fluorinated α-Al2O3(0001), with 15.3 F per nm², reaction Al* + 3 F* + 3 Hacac(g) → Al vacancy + Al(acac)3(g) + 3 HF(g) at a top Al atom (originally bonded to 3 O and 3 F), 1.37 nm² cell
functional: ωB97M-V//r2SCAN+rVV10
remark: r2SCAN+rVV10 missed its lab check on which materials etch
overall ΔE per removed atom: 3.33 eV

α-quartz SiO₂, Au replacing Si (AuSi), charge +1, spin 1, about C1 symmetry, nucleus: O with 1 Si at 1.67 Å and 1 Au at 1.89 Å, 1.89 Å from the atom with the most spin, mean of 2 alike
functional: r2SCAN on HSE06 geometries
eQV_zz/h at the ¹⁷O nucleus: -7.67 MHz
local spin population from Voronoi analysis: 0.321 electrons

gaseous GeMeBr, name: bromo(methyl)germanium
functional: ωB97M-V//ωB97X-D3(BJ)
ground-state spin multiplicity (2S + 1): 1

4H-SiC, vacancy on the Si sublattice neighboring P replacing Si (VSi–PSi), 4H polytype, charge 0, Cs symmetry, atom: the defect's P, with 4 C as neighbours
functional: PBEsol at r2SCAN's lattice
remark: the ground state's spin is unsure
Einstein wavenumber ν̃_E in the stiffest direction with the remaining atoms held fixed: 525 cm^-1